First-principles data

| formula | space group | case | theory | calculated band gap [eV] |
|---|---|---|---|---|
| AlBN2 | P3m1 | - | HSEsol | 5.35 |
| α-NSe | - | at 2 GPa | HSE12s | 2.55 |